Simulation summary

When COOH on Ir(111) with 7.8 preadsorbed CO per nm² (periodic surface cell of 1.03 square nanometres) is calculated with optB88-vdW//rev-vdW-DF2 (remark: the same calculation in rev-vdW-DF2 missed its lab check on clean surfaces; the layer rearranges into a higher form than its reference, and a lower one may exist), the formation energy relative to H2O(g), CH4(g) and H2(g) is 1.46 eV and the shift in adsorption energy vs. the clean surface (positive if weaker) is 0.48 eV. We ran rev-vdW-DF2 on RuHCl(CO)3(ads) on RuAl(110) with Al/Ru termination (remark: this method missed its lab check) and found that its reaction energy of formation from solid ruthenium and the gases CH4, H2O, HCl and H2 is 1.69 eV. When CH2C(O)O adsorbed on Rh(100) is calculated with rev-vdW-DF2 (remark: this method missed its lab check), the formation energy relative to CH4(g), H2O(g) and H2(g) is 1.82 eV. When an interstitially incorporated O2 molecule in amorphous gallium-zinc oxide (Ga:Zn molar ratio of 1:1) (adjacent to a void, where the 0 charge state is a spin-triplet O2 molecule with one O coordinated to Zn at 2.33 Å and the other to no cation, E_F at the conduction band edge, with respect to gaseous O2) is calculated with HISS (remark: a learned potential made the glass; not checked against measurements, and a related check on crystals missed; without dispersion; one site in one model), the E_f (q = 0) is 0.74 eV and the E_f (q = -1) is -1.24 eV.